Calculated properties

InGaZnO$_{4}$ in the amorphous phase, O atom (bonded to 1 Ga and 2 Zn; 3.46 Å from the defect) at interstitial H (charge -1; as a hydroxyl; nearest metals Zn at 2.5 Å, Ga at 2.6 Å, Ga at 2.6 Å, Zn at 2.7 Å and In at 3.0 Å) by LAK on r2SCAN geometries (remark: such values missed their lab check; a learned potential made the glass; it may ionize in a larger cell; metals trap two of the electrons, and in HSE06 such forms are almost never as stable as charge +1; includes a lasting rearrangement of the glass; the sign means little, as η is near 1) => oxygen-17 quadrupolar coupling C_Q -2.52 MHz